Calculated properties

Formula	Case	Theory	Remark	Energy of the conduction valley at Γ relative to the band edge (undoped host) [eV]	Change on doping in the energy of the conduction valley at Γ relative to the band edge [eV]	Energy of the conduction valley at 0.81 of the way from Γ to X relative to the band edge (undoped host) [eV]	Change on doping in the energy of the conduction valley at 0.81 of the way from Γ to X relative to the band edge [eV]
Ge (Fd-3m) with O on 0.781% of the Ge sites (3.4×10²⁰ cm⁻³)	periodic array of neutral dopants, at the undoped r2SCAN lattice, site symmetry mm2, no spin-orbit coupling, conduction band edge taken at L	LAK on r2SCAN geometries	not checked against measurements; another form is close in energy, and other methods may prefer it; its carriers are neither clearly free nor bound	0.032	-0.021	0.300	0.029